Simulation summary

gaseous [W(OMe)5]2 was studied in PBE0-D3(BJ) (remark: a ground state's spin is unsure), where its r_min(W–O), centre to ligand equals 1.895 Å, its longest W–O distance from central atom to ligand equals 2.111 Å, its IAO partial charge of the central W atom equals 1.82 e, its Bader charge of the central W atom equals 2.87 e and its d(M···M), M = central atom equals 3.333 Å. Within ωB97X-D3(BJ), gaseous WO(OMe) (name: methoxooxotungsten) is found to have a shortest W–O bond length (central atom to ligand) of 1.703 Å, a maximum W–O distance (central atom to ligand) of 1.889 Å and an angle subtended at W by two O atoms of 147 deg. Within PBE0-D3(BJ), gaseous W(OiPr)6 is found to have a r_min(W–O), centre to ligand of 1.878 Å, a longest W–O distance from central atom to ligand of 1.917 Å, an IAO partial charge of the central W atom of 2.01 e and a Bader charge of the central W atom of 3.23 e.